Computed values

Y3RuGa3Ge2 (space group P-62m), (10-10) surface, 17.9 Å film / PET-OMAD-S (machine-learned potential) / γ_surf: 1.21 J m-2